Calculated properties

Within PBEsol, triclinic ordered Mg0.75Zn0.25Ge0.5Si0.5O3 in P1 is found to have a V/N of 10.6 Å³/atom.
rhombohedral Sc2AsS(11-20) surface in R-3m (5.6 Å film) was studied in r²SCAN, where its electronic DOS in a window of about ±0.2 eV centered on the Fermi energy equals 0.388 states/eV per atom.